Simulation summary

## Si-I, carbon-vacancy complex (C<sub>Si</sub>–V<sub>Si</sub>), charge -1, spin 1/2, about Cs symmetry, nucleus: Si with 3 Si at 2.37 to 2.49 Å, 3.66 Å from the atom with the most spin, mean of 2 alike
HSE06 results
remark: the isotropic part lacks core polarization
²⁹Si A-tensor principal component of least magnitude: -29.0 MHz
²⁹Si hyperfine parameter A<sub>2</sub> (principal values ordered by magnitude): -30.6 MHz
largest-magnitude principal value of the ²⁹Si hyperfine tensor: -35.8 MHz